[scalar-relativistic ωB97M-V] lithium–barium neutral-atom pair in isolation, lowest-energy state found, separate α and β spatial orbitals (remark: unlike r2SCAN's): difference between the numbers of majority- and minority-spin electrons at 0.1 Å = 1, difference between the numbers of majority- and minority-spin electrons at 0.4 Å = 1, difference between the numbers of majority- and minority-spin electrons at 0.5 Å = 1, difference between the numbers of majority- and minority-spin electrons at 2.2 Å = 1, difference between the numbers of majority- and minority-spin electrons at 2.4 Å = 1
[scalar-relativistic r2SCAN] an isolated pair of neutral Al and Ga atoms, lowest electronic state found, spin-unrestricted: difference between the numbers of majority- and minority-spin electrons at 1.1 Å = 2, difference between the numbers of majority- and minority-spin electrons at 1.2 Å = 2, difference between the numbers of majority- and minority-spin electrons at 1.3 Å = 2, difference between the numbers of majority- and minority-spin electrons at 1.4 Å = 2, difference between the numbers of majority- and minority-spin electrons at 1.5 Å = 2, difference between the numbers of majority- and minority-spin electrons at 1.6 Å = 2
[scalar-relativistic Hartree-Fock] an isolated pair of neutral As and Sn atoms, lowest electronic state found, spin-unrestricted (remark: unlike r2SCAN's): difference between the numbers of majority- and minority-spin electrons at 0.4 Å = 3
[scalar-relativistic r2SCAN] selenium–niobium neutral-atom pair in isolation, lowest-energy state found, separate α and β spatial orbitals: difference between the numbers of majority- and minority-spin electrons at 0.3 Å = 1, difference between the numbers of majority- and minority-spin electrons at 0.35 Å = 1, difference between the numbers of majority- and minority-spin electrons at 0.4 Å = 1, difference between the numbers of majority- and minority-spin electrons at 0.45 Å = 3, difference between the numbers of majority- and minority-spin electrons at 0.5 Å = 1, difference between the numbers of majority- and minority-spin electrons at 0.6 Å = 1
[scalar-relativistic r2SCAN] an isolated pair of neutral S and Ar atoms, lowest electronic state found, spin-unrestricted: difference between the numbers of majority- and minority-spin electrons at 0.45 Å = 0.00, difference between the numbers of majority- and minority-spin electrons at 0.5 Å = 0.00, difference between the numbers of majority- and minority-spin electrons at 0.6 Å = 0.00, difference between the numbers of majority- and minority-spin electrons at 0.7 Å = 4, difference between the numbers of majority- and minority-spin electrons at 0.8 Å = 4, difference between the numbers of majority- and minority-spin electrons at 0.9 Å = 0.00
[scalar-relativistic r2SCAN] helium–beryllium neutral-atom pair in isolation, lowest-energy state found, separate α and β spatial orbitals: difference between the numbers of majority- and minority-spin electrons at 1.2 Å = 0.00, difference between the numbers of majority- and minority-spin electrons at 1.3 Å = 0.00, difference between the numbers of majority- and minority-spin electrons at 1.4 Å = 0.00, difference between the numbers of majority- and minority-spin electrons at 1.5 Å = 0.00, difference between the numbers of majority- and minority-spin electrons at 1.6 Å = 0.00, difference between the numbers of majority- and minority-spin electrons at 1.8 Å = 0.00
[scalar-relativistic r2SCAN] an isolated pair of neutral He and Sn atoms, lowest electronic state found, spin-unrestricted: difference between the numbers of majority- and minority-spin electrons at 1.4 Å = 2, difference between the numbers of majority- and minority-spin electrons at 1.5 Å = 2, difference between the numbers of majority- and minority-spin electrons at 1.6 Å = 2, difference between the numbers of majority- and minority-spin electrons at 1.8 Å = 2, difference between the numbers of majority- and minority-spin electrons at 2 Å = 2, difference between the numbers of majority- and minority-spin electrons at 2.2 Å = 2
[scalar-relativistic LDA] copper–tin neutral-atom pair in isolation, lowest-energy state found, separate α and β spatial orbitals (remark: unlike r2SCAN's): difference between the numbers of majority- and minority-spin electrons at 1.5 Å = 1
[scalar-relativistic Hartree-Fock] an isolated pair of neutral Ni and Zn atoms, lowest electronic state found, spin-unrestricted (remark: unlike r2SCAN's): difference between the numbers of majority- and minority-spin electrons at 0.8 Å = 4, difference between the numbers of majority- and minority-spin electrons at 1.1 Å = 2, difference between the numbers of majority- and minority-spin electrons at 1.2 Å = 2, difference between the numbers of majority- and minority-spin electrons at 1.3 Å = 2, difference between the numbers of majority- and minority-spin electrons at 1.4 Å = 2, difference between the numbers of majority- and minority-spin electrons at 1.5 Å = 2
[scalar-relativistic PBE0] hydrogen–boron neutral-atom pair in isolation, lowest-energy state found, separate α and β spatial orbitals (remark: unlike r2SCAN's): difference between the numbers of majority- and minority-spin electrons at 0.2 Å = 0.00
[scalar-relativistic r2SCAN] helium–cesium neutral-atom pair in isolation, lowest-energy state found, separate α and β spatial orbitals: difference between the numbers of majority- and minority-spin electrons at 2.8 Å = 1, difference between the numbers of majority- and minority-spin electrons at 3 Å = 1, difference between the numbers of majority- and minority-spin electrons at 3.25 Å = 1, difference between the numbers of majority- and minority-spin electrons at 3.5 Å = 1
[scalar-relativistic LDA] an isolated pair of neutral Na and Zn atoms, lowest electronic state found, spin-unrestricted (remark: unlike r2SCAN's): difference between the numbers of majority- and minority-spin electrons at 0.8 Å = 1
[scalar-relativistic r2SCAN] an isolated pair of neutral H and Ne atoms, lowest electronic state found, spin-unrestricted: difference between the numbers of majority- and minority-spin electrons at 0.6 Å = 1, difference between the numbers of majority- and minority-spin electrons at 0.7 Å = 1, difference between the numbers of majority- and minority-spin electrons at 0.8 Å = 1, difference between the numbers of majority- and minority-spin electrons at 0.9 Å = 1, difference between the numbers of majority- and minority-spin electrons at 1 Å = 1, difference between the numbers of majority- and minority-spin electrons at 1.1 Å = 1
[scalar-relativistic LDA] beryllium–lead neutral-atom pair in isolation, lowest-energy state found, separate α and β spatial orbitals (remark: unlike r2SCAN's): difference between the numbers of majority- and minority-spin electrons at 0.6 Å = 0.00
[scalar-relativistic r2SCAN] beryllium–scandium neutral-atom pair in isolation, lowest-energy state found, separate α and β spatial orbitals: difference between the numbers of majority- and minority-spin electrons at 0.7 Å = 1, difference between the numbers of majority- and minority-spin electrons at 0.8 Å = 1, difference between the numbers of majority- and minority-spin electrons at 0.9 Å = 1, difference between the numbers of majority- and minority-spin electrons at 1 Å = 1, difference between the numbers of majority- and minority-spin electrons at 1.1 Å = 1, difference between the numbers of majority- and minority-spin electrons at 1.2 Å = 1
[scalar-relativistic r2SCAN] lithium–titanium neutral-atom pair in isolation, lowest-energy state found, separate α and β spatial orbitals: difference between the numbers of majority- and minority-spin electrons at 1.3 Å = 3, difference between the numbers of majority- and minority-spin electrons at 1.4 Å = 3, difference between the numbers of majority- and minority-spin electrons at 1.5 Å = 3, difference between the numbers of majority- and minority-spin electrons at 1.6 Å = 3, difference between the numbers of majority- and minority-spin electrons at 1.8 Å = 3, difference between the numbers of majority- and minority-spin electrons at 2 Å = 3